Sm₄Si₂O₇S₃ in I4₁/amd, tetragonal | r2SCAN meta-GGA | in-plane (ab) hole effective mass 18 m0 | effective hole mass along the crystallographic c axis 6.4 m0